## rhombohedral tin monoxide (R-3m), on the lattice of NiO
DFT (PBE) results
max. Γ phonon freq. (computed cell): 549.9 1/cm